Computed values

According to RPBE + Boltzmann transport with electron-phonon scattering, B1 HfN (remark: the same calculation in r2SCAN missed its lab check on Hall coefficients for a constant mean free path; the phonons aren't converged) has an ordinary Hall effect (OHE) coefficient at 295 K (weak field, negative for electrons) of -1.37 ×10⁻¹⁰ m³/C and a phonon-limited μH(295 K) of 9.8 cm² V⁻¹ s⁻¹. At the LAK + Boltzmann transport with a constant relaxation time level, Hf3Au2Al (space group Fd-3m) (r2SCAN structure) (remark: the same calculation in r2SCAN missed its lab check on Hall coefficients for a constant mean free path) shows an ordinary Hall effect (OHE) coefficient at 295 K (weak field, negative for electrons) of 1.43 ×10⁻¹⁰ m³/C. At the LAK + Boltzmann transport with a constant mean free path level, cubic CaSn3 (space group #221) (cell and coordinates from the r²SCAN meta-GGA) (remark: the same calculation in r2SCAN missed its lab check; the lattice has imaginary phonons at 295 K in one or more functionals) shows an ordinary Hall effect (OHE) coefficient at 295 K (weak field, negative for electrons) of 2.88 ×10⁻¹⁰ m³/C. At the r²SCAN+SOC + Boltzmann transport with a constant mean free path level, Li7Ge2 (space group Cmmm) (r2SCAN structure, axes c < a < b) (remark: the same calculation in r2SCAN missed its lab check; so anisotropic that a polycrystal's value can lie far from the mean) shows a low-field Hall coefficient R0 for H ∥ a at T = 295 K of -13.1 ×10⁻¹⁰ m³/C, an ordinary Hall coefficient for B ∥ b and ωcτ ≪ 1 at 295 K (RH < 0 for electrons) of -10.1 ×10⁻¹⁰ m³/C, an ordinary part of the weak-field Hall coefficient at 295 K for H//c (RH < 0 if electron-like) of 15.0 ×10⁻¹⁰ m³/C and a direction-averaged ordinary low-field Hall coefficient RH at 295 K (negative for electrons) of -2.75 ×10⁻¹⁰ m³/C. At the HSE06 + Boltzmann transport with a constant relaxation time level, B2 TiOs (space group #221) (cell and coordinates from the r²SCAN meta-GGA) (remark: the same calculation in r2SCAN missed its lab check on Hall coefficients for a constant mean free path) shows an ordinary Hall effect (OHE) coefficient at 295 K (weak field, negative for electrons) of 9.54 ×10⁻¹⁰ m³/C. According to PBEsol + Boltzmann transport with a constant mean free path, Pt2Al3 (space group P-3m1) (r2SCAN structure) (remark: the same calculation in r2SCAN missed its lab check) has a low-field Hall coefficient R0 for H ∥ a at T = 295 K of 4.17 ×10⁻¹⁰ m³/C, an ordinary part of the weak-field Hall coefficient at 295 K for H//c (RH < 0 if electron-like) of 4.76 ×10⁻¹⁰ m³/C and a direction-averaged ordinary low-field Hall coefficient RH at 295 K (negative for electrons) of 4.36 ×10⁻¹⁰ m³/C. According to HSE06 + Boltzmann transport with a constant relaxation time, orthorhombic HfNiSi (space group #62) (r2SCAN-optimized geometry with lattice parameters b < a < c) (remark: the same calculation in r2SCAN missed its lab check on Hall coefficients for a constant mean free path; its Fermi surface is small, so slight doping could change this greatly; a component's sign depends on the scattering that is assumed) has a low-field Hall coefficient R0 for H ∥ a at T = 295 K of -257 ×10⁻¹⁰ m³/C, an ordinary Hall coefficient for B ∥ b and ωcτ ≪ 1 at 295 K (RH < 0 for electrons) of 52.8 ×10⁻¹⁰ m³/C, an ordinary part of the weak-field Hall coefficient at 295 K for H//c (RH < 0 if electron-like) of 103 ×10⁻¹⁰ m³/C and a direction-averaged ordinary low-field Hall coefficient RH at 295 K (negative for electrons) of -33.4 ×10⁻¹⁰ m³/C. At the PBEsol + Boltzmann transport with a constant relaxation time level, AlB2-type NbB2 (cell and coordinates from the r²SCAN meta-GGA) (remark: the same calculation in r2SCAN missed its lab check on Hall coefficients for a constant mean free path) shows a low-field Hall coefficient R0 for H ∥ a at T = 295 K of -1.30 ×10⁻¹⁰ m³/C, an ordinary part of the weak-field Hall coefficient at 295 K for H//c (RH < 0 if electron-like) of -0.776 ×10⁻¹⁰ m³/C and a direction-averaged ordinary low-field Hall coefficient RH at 295 K (negative for electrons) of -1.13 ×10⁻¹⁰ m³/C. At the PBEsol + Boltzmann transport with a constant relaxation time level, cubic Y4PtGa12 (space group #229) (cell and coordinates from the r²SCAN meta-GGA) (remark: the same calculation in r2SCAN missed its lab check on Hall coefficients for a constant mean free path) shows an ordinary Hall effect (OHE) coefficient at 295 K (weak field, negative for electrons) of 3.50 ×10⁻¹⁰ m³/C. At the LAK + Boltzmann transport with a constant relaxation time level, orthorhombic LuNiGa (space group #62) (r2SCAN-optimized geometry with lattice parameters b < a < c) (remark: the same calculation in r2SCAN missed its lab check on Hall coefficients for a constant mean free path; so anisotropic that a polycrystal's value can lie far from the mean) shows a low-field Hall coefficient R0 for H ∥ a at T = 295 K of 0.342 ×10⁻¹⁰ m³/C, an ordinary Hall coefficient for B ∥ b and ωcτ ≪ 1 at 295 K (RH < 0 for electrons) of -4.76 ×10⁻¹⁰ m³/C, an ordinary part of the weak-field Hall coefficient at 295 K for H//c (RH < 0 if electron-like) of -0.234 ×10⁻¹⁰ m³/C and a direction-averaged ordinary low-field Hall coefficient RH at 295 K (negative for electrons) of -1.55 ×10⁻¹⁰ m³/C. According to PBEsol + Boltzmann transport with a constant mean free path, monoclinic Ba3Cd2As4 (space group #12) (r2SCAN-optimized geometry with lattice parameters b < c < a) (remark: the same calculation in r2SCAN missed its lab check; without dispersion, so weakly bound layers or chains may lie too far apart; its Fermi surface is small, so slight doping could change this greatly; it has a gap, or nearly one, in some functional, so may be no metal; a component's sign depends on the scattering that is assumed; so anisotropic that a polycrystal's value can lie far from the mean) has a direction-averaged ordinary low-field Hall coefficient RH at 295 K (negative for electrons) of 72.6 ×10⁻¹⁰ m³/C. At the LAK + Boltzmann transport with a constant mean free path level, LaNi2Al3 (space group Cmcm) (r2SCAN structure, axes c < b < a) (remark: the same calculation in r2SCAN missed its lab check; the mean Hall coefficient's sign depends on the scattering that is assumed) shows a low-field Hall coefficient R0 for H ∥ a at T = 295 K of 4.49 ×10⁻¹⁰ m³/C, an ordinary Hall coefficient for B ∥ b and ωcτ ≪ 1 at 295 K (RH < 0 for electrons) of 1.62 ×10⁻¹⁰ m³/C, an ordinary part of the weak-field Hall coefficient at 295 K for H//c (RH < 0 if electron-like) of -7.96 ×10⁻¹⁰ m³/C and a direction-averaged ordinary low-field Hall coefficient RH at 295 K (negative for electrons) of -0.618 ×10⁻¹⁰ m³/C. At the r²SCAN+SOC + Boltzmann transport with a constant relaxation time level, hexagonal LuAgSn (space group #189) (cell and coordinates from the r²SCAN meta-GGA) (remark: the same calculation in r2SCAN missed its lab check on Hall coefficients for a constant mean free path; so anisotropic that a polycrystal's value can lie far from the mean) shows a low-field Hall coefficient R0 for H ∥ a at T = 295 K of -24.0 ×10⁻¹⁰ m³/C, an ordinary part of the weak-field Hall coefficient at 295 K for H//c (RH < 0 if electron-like) of 74.3 ×10⁻¹⁰ m³/C and a direction-averaged ordinary low-field Hall coefficient RH at 295 K (negative for electrons) of 8.81 ×10⁻¹⁰ m³/C. According to HSE06 + Boltzmann transport with a constant mean free path, hexagonal GeNb3S6 (space group #193) (cell and coordinates from the r²SCAN meta-GGA) (remark: the same calculation in r2SCAN missed its lab check; so anisotropic that a polycrystal's value can lie far from the mean) has a low-field Hall coefficient R0 for H ∥ a at T = 295 K of 9.60 ×10⁻¹⁰ m³/C, an ordinary part of the weak-field Hall coefficient at 295 K for H//c (RH < 0 if electron-like) of 14.7 ×10⁻¹⁰ m³/C and a direction-averaged ordinary low-field Hall coefficient RH at 295 K (negative for electrons) of 11.3 ×10⁻¹⁰ m³/C. According to HSE06 + Boltzmann transport with a constant relaxation time, orthorhombic TiSnSb (space group #70) (crystal structure from r²SCAN, cell edges a, b, c in order of increasing length) (remark: the same calculation in r2SCAN missed its lab check on Hall coefficients for a constant mean free path; the mean Hall coefficient's sign depends on the scattering that is assumed) has a low-field Hall coefficient R0 for H ∥ a at T = 295 K of 0.093 ×10⁻¹⁰ m³/C, an ordinary Hall coefficient for B ∥ b and ωcτ ≪ 1 at 295 K (RH < 0 for electrons) of -7.05 ×10⁻¹⁰ m³/C, an ordinary part of the weak-field Hall coefficient at 295 K for H//c (RH < 0 if electron-like) of -3.10 ×10⁻¹⁰ m³/C and a direction-averaged ordinary low-field Hall coefficient RH at 295 K (negative for electrons) of -3.35 ×10⁻¹⁰ m³/C. At the PBEsol + Boltzmann transport with a constant mean free path level, orthorhombic Ca7Tl3N2 (space group #65) (r2SCAN-relaxed structure, c < a < b) (remark: the same calculation in r2SCAN missed its lab check; a component's sign depends on the scattering that is assumed; may not be converged; so anisotropic that a polycrystal's value can lie far from the mean) shows a low-field Hall coefficient R0 for H ∥ a at T = 295 K of -0.689 ×10⁻¹⁰ m³/C, an ordinary Hall coefficient for B ∥ b and ωcτ ≪ 1 at 295 K (RH < 0 for electrons) of 0.865 ×10⁻¹⁰ m³/C, an ordinary part of the weak-field Hall coefficient at 295 K for H//c (RH < 0 if electron-like) of 14.7 ×10⁻¹⁰ m³/C and a direction-averaged ordinary low-field Hall coefficient RH at 295 K (negative for electrons) of 4.96 ×10⁻¹⁰ m³/C. According to r²SCAN+SOC + Boltzmann transport with a constant mean free path, cubic Lu4NiGa12 (space group #229) (cell and coordinates from the r²SCAN meta-GGA) (remark: the same calculation in r2SCAN missed its lab check; the mean Hall coefficient's sign depends on the scattering that is assumed) has an ordinary Hall effect (OHE) coefficient at 295 K (weak field, negative for electrons) of 0.954 ×10⁻¹⁰ m³/C. At the HSE06 + Boltzmann transport with a constant relaxation time level, kotulskite (PdTe) (space group #194) (cell and coordinates from the r²SCAN meta-GGA) (remark: the same calculation in r2SCAN missed its lab check on Hall coefficients for a constant mean free path; the mean Hall coefficient's sign depends on the scattering that is assumed) shows a low-field Hall coefficient R0 for H ∥ a at T = 295 K of 1.88 ×10⁻¹⁰ m³/C, an ordinary part of the weak-field Hall coefficient at 295 K for H//c (RH < 0 if electron-like) of -1.35 ×10⁻¹⁰ m³/C and a direction-averaged ordinary low-field Hall coefficient RH at 295 K (negative for electrons) of 0.802 ×10⁻¹⁰ m³/C. According to r²SCAN + Boltzmann transport with a constant mean free path, orthorhombic Sr3In4Pb (space group #63) (crystal structure from r²SCAN, cell edges a, b, c in order of increasing length) (remark: this method missed its lab check; the mean Hall coefficient's sign depends on the scattering that is assumed; the bands' parts of the mean Hall coefficient nearly cancel, so unequal scattering could change even its sign; so anisotropic that a polycrystal's value can lie far from the mean) has a low-field Hall coefficient R0 for H ∥ a at T = 295 K of -38.4 ×10⁻¹⁰ m³/C, an ordinary Hall coefficient for B ∥ b and ωcτ ≪ 1 at 295 K (RH < 0 for electrons) of -4.98 ×10⁻¹⁰ m³/C, an ordinary part of the weak-field Hall coefficient at 295 K for H//c (RH < 0 if electron-like) of 31.5 ×10⁻¹⁰ m³/C and a direction-averaged ordinary low-field Hall coefficient RH at 295 K (negative for electrons) of -3.96 ×10⁻¹⁰ m³/C. According to HSE06 + Boltzmann transport with a constant mean free path, orthorhombic YNiGe (space group #62) (r2SCAN-optimized geometry with lattice parameters b < a < c) (remark: the same calculation in r2SCAN missed its lab check) has a low-field Hall coefficient R0 for H ∥ a at T = 295 K of 4.41 ×10⁻¹⁰ m³/C, an ordinary Hall coefficient for B ∥ b and ωcτ ≪ 1 at 295 K (RH < 0 for electrons) of -0.199 ×10⁻¹⁰ m³/C, an ordinary part of the weak-field Hall coefficient at 295 K for H//c (RH < 0 if electron-like) of 3.08 ×10⁻¹⁰ m³/C and a direction-averaged ordinary low-field Hall coefficient RH at 295 K (negative for electrons) of 2.43 ×10⁻¹⁰ m³/C. According to HSE06 + Boltzmann transport with a constant relaxation time, Ta2PdSe6 (space group C2/m) (r2SCAN structure, axes b < c < a) (remark: the same calculation in r2SCAN missed its lab check on Hall coefficients for a constant mean free path; without dispersion, so weakly bound layers or chains may lie too far apart; the mean Hall coefficient's sign depends on the scattering that is assumed; so anisotropic that a polycrystal's value can lie far from the mean; numerically unsure, as it hardly conducts in one direction) has a direction-averaged ordinary low-field Hall coefficient RH at 295 K (negative for electrons) of -16.5 ×10⁻¹⁰ m³/C. At the r²SCAN + Boltzmann transport with electron-phonon scattering level, orthorhombic WP2 (space group #36) (lattice constants a < c < b) (remark: this method missed its lab check on Hall coefficients for a constant mean free path; so anisotropic that a polycrystal's value can lie far from the mean) shows a low-field Hall coefficient R0 for H ∥ a at T = 295 K of -22.3 ×10⁻¹⁰ m³/C, an ordinary Hall coefficient for B ∥ b and ωcτ ≪ 1 at 295 K (RH < 0 for electrons) of -8.68 ×10⁻¹⁰ m³/C, an ordinary part of the weak-field Hall coefficient at 295 K for H//c (RH < 0 if electron-like) of -26.7 ×10⁻¹⁰ m³/C, a direction-averaged ordinary low-field Hall coefficient RH at 295 K (negative for electrons) of -19.2 ×10⁻¹⁰ m³/C and a Hall mobility μH limited by electron-phonon scattering (T = 295 K, from orientationally averaged quantities) of 57 cm² V⁻¹ s⁻¹. According to HSE06 + Boltzmann transport with a constant mean free path, Pt3Al (space group I4/mcm) (r2SCAN structure) (remark: the same calculation in r2SCAN missed its lab check; the lattice has imaginary phonons at 295 K in one or more functionals; the mean Hall coefficient's sign depends on the scattering that is assumed) has a low-field Hall coefficient R0 for H ∥ a at T = 295 K of -0.193 ×10⁻¹⁰ m³/C, an ordinary part of the weak-field Hall coefficient at 295 K for H//c (RH < 0 if electron-like) of 0.254 ×10⁻¹⁰ m³/C and a direction-averaged ordinary low-field Hall coefficient RH at 295 K (negative for electrons) of -0.044 ×10⁻¹⁰ m³/C. At the HSE06 + Boltzmann transport with a constant relaxation time level, L12 Pt3In (cell and coordinates from the r²SCAN meta-GGA) (remark: the same calculation in r2SCAN missed its lab check on Hall coefficients for a constant mean free path) shows an ordinary Hall effect (OHE) coefficient at 295 K (weak field, negative for electrons) of 2.71 ×10⁻¹⁰ m³/C.